Computed values

Ge6S2SeTe3 [P1], neutral S vacancy (site 1 of 2), 24-atom cell; PBE; calculated gap between the highest occupied and lowest unoccupied levels: 0.000 eV
AlGa$_3$AsN$_3$ [No. 6]; PBEsol; heat of formation: -0.45 eV/atom
PtCoFe(1 0 0) surface [No. 44], slab thickness = 6.6 Å; PBE; net magnetic moment μ: 1.71 μB/atom
TiVCo2Si2 [Pmn21]; LDA; N(E) within ~0.4 eV of E$_F$: 0.824 states/eV per atom